DFT results

| compound | symmetry | theory | result |
|---|---|---|---|
| La8Sn5Sb | I-4 | DFT (r2SCAN) | plasma frequency 1.23 eV; root-mean-square Fermi velocity 1.39 ×10⁵ m/s; product of electrical resistivity ρ and carrier mean free path λ 50.0 ×10⁻¹⁶ Ω m²; lowest Drude plasma frequency 1.21 eV; ω$_{p}$,max 1.24 eV; product of resistivity and electron mean free path along the most favourable axis 48.8 ×10⁻¹⁶ Ω m² |
| Ir$_{4}$Ni$_{3}$Ru$_{2}$ | C2/m, No. 12 | DFT (r2SCAN) | ΔE$_{f}$ 0.02 eV per atom |
| AuBa$_{8}$Pt$_{3}$ | R-3m, No. 166 | r2SCAN+rVV10 | compression modulus 15 GPa |
| Cu$_{2}$HgS$_{4}$Sn | I-42m, No. 121 | DFT (r2SCAN) | ε$_{2}$^inter(3 eV) 3.5; ε$_{2}$^inter(5 eV) 6.8 |
| SrPdSn3 | I4mm | DFT (r2SCAN) | wavelength at the reflectance minimum 750 nm; reflectance at the dip 52 % |
| KMnO₂ | P2₁/m, No. 11 | r2SCAN+U | electron effective mass along b 0.79 m_0; electron effective mass at 16° from the normal to the bc plane 5.7 m_0; effective electron mass at 16° to the c direction 22 m_0 |
| NaVO(AsO4) | P21/c | r2SCAN+U | hole effective mass at 4° from the normal to the bc plane 3.9 m_0; hole effective mass along the b axis 18 m_0 |
| Cu$_{10}$Hg$_{3}$S$_{20}$Sn$_{5}$Zn$_{2}$ | C2, No. 5 | DFT (r2SCAN) | electron effective mass for density of states calculations 0.054 m_0; conduction-band effective DOS at 300 K 3.2e+17 cm⁻³; gap to the next-higher conduction band 0.66 eV; hole effective mass 1.2 m_0; hole DOS effective mass 2.2 m_0; valence band effective density of states N$_{v}$ at 300 K 8.5e+19 cm⁻³ |
| BiMn$_{2}$O$_{8}$Os | Cmmm, No. 65 | r2SCAN+U | bismuth 6s occupation number per atom 1.3; centre of gravity of the occupied Bi 6s states with respect to the Fermi energy -9.56 eV; bismuth 6p occupation number per atom 1.1; centre of gravity of the occupied Bi 6p states with respect to the Fermi energy -5.72 eV; manganese 3d occupation number per atom 4.9; centre of gravity of the occupied Mn 3d states with respect to the Fermi energy -4.25 eV |
| Li$_{16}$N$_{8}$OTa$_{2}$ | R-3, No. 148 | DFT (r2SCAN) | compression modulus 88 GPa |
| Ba3Pd3Pt | C2/m | DFT (r2SCAN) | average Ba Bader charge 1.19 e; average Pd Bader charge -0.87 e; average Pt Bader charge -0.98 e |
| Pt3Zn4 | R-3m | DFT (r2SCAN) | unscreened Drude plasma energy 6.35 eV; smallest principal value of unscreened ħω_p 5.81 eV; lowest plasmon energy ħω_pl 13.41 eV; localized surface plasmon resonance quality factor −ε$_{1}$/ε$_{2}$ at 633 nm 0.55; α$_{s}$ (opaque sample) 30 %; T$_{lum}$ (film thickness 10 nm) 30 % |